Simulation summary

tetragonal strontium iron cobalt silicide (SrFeCoSi2) (space group I-4m2), (001) biaxial strain, ε = +1.5% | DFT-r2SCAN | frequency of the lowest Γ-point optical mode (negative values denote imaginary frequencies) 147.0 cm-1